When Be$_2$PbS$_3$ (space group P$\bar{3}$m1, No. 164) is calculated with DFT-HSE06, the density of states within about 0.2 eV of the Fermi energy is 0.041 states/eV per atom.

When FePdPt$_2$ (space group P4/mmm, No. 123) (-0.75% uniaxial strain along [110]) is calculated with LAK, the magnetic moment per atom is 1.20 μ_B/atom.

We ran DFT-r2SCAN on BaAu2SiTe4 (space group I222) and found that its lowest ω$_{opt}$(Γ) (< 0 if imaginary) is 18.70 cm^-1.

When ordered Al$_{0.25}$Ga$_{0.75}$Y (space group P4/mmm, No. 123) is calculated with PET-OMat-S (machine-learned potential), the E$_{form}$ is -0.55 eV/atom.

We ran SCAN+rVV10 on lanthanum vanadate (LaVO$_4$) (space group I4$_1$/a, No. 88) (at 1.5 GPa) and found that its enthalpy relative to the I41/amd phase is -13.33 meV atom⁻¹.

We ran BEEF-vdW on La$_4$CuIn (space group P4/mmm, No. 123) and found that its E$_{form}$ is -0.19 eV/atom.

When HfAuAl (space group Amm2) is calculated with HSEsol, the calculated band gap is 0.00 eV.

When CdSnZn2Te4 (space group I-4) (+0.75% uniaxial strain along [001]) is calculated with DFT-r2SCAN, the lowest ω$_{opt}$(Γ) (< 0 if imaginary) is 28.48 cm^-1.

We ran DFT-HSE06 on AgMgInSe$_3$ (space group Cm, No. 8) and found that its calculated band gap is 1.21 eV.

When Nb2WMo9 (space group Immm) is calculated with DFT-r2SCAN, the mean W–neighbor distance (8 nearest neighbors) is 2.744 angstrom.

We ran AM05 on Ir2PtNiAl2 (space group P4mm) and found that its density of states within about 0.2 eV of the Fermi energy is 0.758 states/eV per atom.

When Sc$_3$Pt$_2$Al (space group Immm, No. 71) is calculated with DFT-r2SCAN, the longest Al–X distance (X = first-shell neighbor) is 3.129 angstrom.

We ran r2SCAN+D3(BJ) on ZrTiPt$_2$Si$_2$ (space group P$\bar{4}$m2, No. 115) and found that its calculated band gap is 1.21 eV.

We ran DFT-PBEsol on Sn5STe4 (space group R-3m) (on the lattice of Pb5STe4) and found that its calculated band gap is 0.00 eV.

We ran WC on LuZnGa$_2$ (space group P4/mmm, No. 123) and found that its volume per atom is 17.4 Å3/atom.

We ran r2SCAN+SOC on WNb$_3$C$_3$ (space group R3m, No. 160) and found that its density of states within about 0.2 eV of the Fermi energy is 0.349 states/eV per atom.

We ran DFT-r2SCAN on CsBr2 (space group C2/m) and found that its mass density is 3.579 g/cm3, its average nearest-neighbor distance is 3.018 angstrom, its length of lattice vector a is 6.999 angstrom, its b-axis lattice constant is 6.998 angstrom, its unit-cell edge length c is 11.62 angstrom and its conventional unit-cell parameter β is 107.3 °.

We ran DFT-r2SCAN on Zr2AgCu (space group P4mm) and found that its mass density is 7.864 g/cm3, its average nearest-neighbor distance is 2.817 angstrom, its length of lattice vector a is 3.383 angstrom, its unit-cell edge length c is 6.528 angstrom and its avg. NN distance at the Zr site (14 neighbors) is 3.139 angstrom.

We ran DFT-PBEsol on PbSi3CGe3 (space group Pmm2) (+2.4% biaxial strain in the (100) plane) and found that its lowest ω$_{opt}$(Γ) (< 0 if imaginary) is 75.97 cm^-1.

When InAl2P2Sb (space group Cm) (-1.2% uniaxial strain along [100]) is calculated with AM05, the calculated band gap is 1.08 eV.

We ran DFT-HSE06 on ordered CdBr$_{0.5}$Cl$_{2.5}$ (space group C2, No. 5) and found that its calculated band gap is 4.04 eV.

We ran DFT-PBEsol on YCd2AsO6 (space group R3) and found that its second-order elastic constant C$_{13}$ is 111.1 GPa, its second-order elastic constant C$_{33}$ is 175.1 GPa, its second-order elastic constant C$_{44}$ is 77.53 GPa, its Poisson's ratio ν$_H$ in the Hill approximation is 0.304, its longitudinal acoustic velocity (polycrystalline average) is 6.157 km s⁻¹ and its transverse elastic wave velocity in the polycrystal is 3.269 km s⁻¹.

When ordered InP$_{0.75}$Sb$_{0.25}$ (space group Pmm2, No. 25) is calculated with GFN1-xTB (tight binding), the volume per atom is 28.2 Å3/atom.

We ran DFT (LDA) on Pb$_2$Sn$_2$Se$_3$Te (space group Cm, No. 8) (remark: doubtful: the gap is so narrow that the bands may be crossed or inverted) and found that its calculated band gap is 0.04 eV.